{"formula": "monoclinic SnTiSSe3", "sg": "Pm, monoclinic", "case": "2D sheet, 3 layers", "xc": "PBE", "density of states within about 0.2 eV of the Fermi level [states/eV per atom]": 0.224}
{"formula": "(10-10)-oriented chromium gallium carbide MAX phase surface", "case": "4.9 Å film", "xc": "r2SCAN", "density of states within about 0.2 eV of the Fermi level [states/eV per atom]": 0.694, "spin polarisation near the Fermi level [%]": -5.42, "largest spin moment on one atom [μB]": 1.731}
{"formula": "orthorhombic SnAg3", "sg": "Pmmn, orthorhombic", "xc": "LDA", "density of states within about 0.2 eV of the Fermi level [states/eV per atom]": 0.271}
{"formula": "NiAgCu2", "sg": "P4mm", "xc": "PBEsol", "density of states within about 0.2 eV of the Fermi level [states/eV per atom]": 0.531, "mean Fermi velocity [10⁵ m/s]": 5.072, "shear modulus (Hill average) [GPa]": 45.79, "Young's modulus (Hill average) [GPa]": 125.5, "elastic constant C11 [GPa]": 222.8, "elastic constant C12 [GPa]": 108.3}
{"formula": "monoclinic TaZrHfSe6", "sg": "Cm, monoclinic", "xc": "optB88-vdW", "density of states within about 0.2 eV of the Fermi level [states/eV per atom]": 0.311}
{"formula": "(100)-oriented tetragonal diplatinum silicide surface", "case": "11.8 Å film", "xc": "PBE", "density of states within about 0.2 eV of the Fermi level [states/eV per atom]": 0.376}
{"formula": "BaSn3", "sg": "P63/mmc", "case": "(0001) surface, 8.1 Å film", "xc": "PBE+D3(BJ)", "remark": "doubtful", "density of states within about 0.2 eV of the Fermi level [states/eV per atom]": 0.633}
{"formula": "WMo", "sg": "Imma", "xc": "PBEsol", "density of states within about 0.2 eV of the Fermi level [states/eV per atom]": 0.525, "mean Fermi velocity [10⁵ m/s]": 7.529}